[HSE06@PBE] In2GaP3 in P3m1, +1% biaxial strain in the (0001) plane: calculated lowest direct bandgap = 1.238 eV
[GW (G0W0@LDA)] NaCl-type calcium monotelluride: calculated lowest direct bandgap = 3.885 eV
[HSE06@PBE] GaAlAsP in Pm, #6, uniaxial strain ∥ [010]: -1.5%: calculated lowest direct bandgap = 2.014 eV
[PBE] B2NP in P-6m2, #187: calculated lowest direct bandgap = 0.526 eV
[PW91] Zn3SSeTe in P3m1, #156: calculated lowest direct bandgap = 0.307 eV
[LAK] HfSi2N4 in I-42d, on the lattice of GeSi2N4: calculated lowest direct bandgap = 3.681 eV
[HSE06@PBE] lanthanum yttrium oxide La5YO9 in R3, #146, +3.6% (0001) biaxial strain, out-of-plane dimension fixed: calculated lowest direct bandgap = 5.524 eV
[HSE06@PBE] Al3PAsSb in P3m1, -1.5% biaxial strain in the (0001) plane: calculated lowest direct bandgap = 1.393 eV
[r2SCAN0] Li4PCl in R-3m, #166: calculated lowest direct bandgap = 2.393 eV
[PBE] zinc tin trioxide in R3c, #161, -3.6% (0001) biaxial strain, out-of-plane dimension fixed: calculated lowest direct bandgap = 1.446 eV [experimental value: unstrained ZnSnO3 (R3c): band gap = 3.4 eV]
[HSE06@PBE] thallium(I) hexafluoroarsenate in R-3, #148, in the KAsF6 lattice: calculated lowest direct bandgap = 5.984 eV
[HSE06] Fe2P-type barium dichloride: calculated lowest direct bandgap = 5.846 eV